Simulation summary

Calculations on CoPd2Cu4 (space group R3m) with EAM (force field) yield a second-order elastic constant C44 of 34.25 GPa, a VRH Poisson's ratio of 0.377, a polycrystalline P-wave velocity of 4.494 km s⁻¹, a transverse acoustic velocity vT in polycrystalline form of 2.000 km s⁻¹ and a Debye temperature from elastic wave velocities of 287.1 K.

Calculations on MgLa2HfO6 (space group R3, no. 146) with SevenNet-l3i5 (machine-learned potential) yield a second-order elastic constant C44 of 67.20 GPa, a VRH Poisson's ratio of 0.252, a polycrystalline P-wave velocity of 5.215 km s⁻¹, a transverse acoustic velocity vT in polycrystalline form of 3.002 km s⁻¹ and a Debye temperature from elastic wave velocities of 417.9 K.

Calculations on TlIrS2 (space group P6_3/mmc, no. 194) (on the lattice of CsIrS2) with r2SCAN meta-GGA yield a second-order elastic constant C44 of 8.59 GPa, a VRH Poisson's ratio of 0.310, a polycrystalline P-wave velocity of 2.977 km s⁻¹, a transverse acoustic velocity vT in polycrystalline form of 1.562 km s⁻¹ and a Debye temperature from elastic wave velocities of 184.6 K.

With DFT-LDA, we obtain for cadmium monoxide (CdO) (space group Fm-3m, no. 225) a second-order elastic constant C44 of 52.32 GPa, a VRH Poisson's ratio of 0.340, a polycrystalline P-wave velocity of 5.355 km s⁻¹, a transverse acoustic velocity vT in polycrystalline form of 2.634 km s⁻¹ and a Debye temperature from elastic wave velocities of 378.8 K. Measurements on CdO (Fm-3m) find a Debye temperature of 255 K (NaCl type, 298 K, diffraction, X-ray Debye-Waller factors).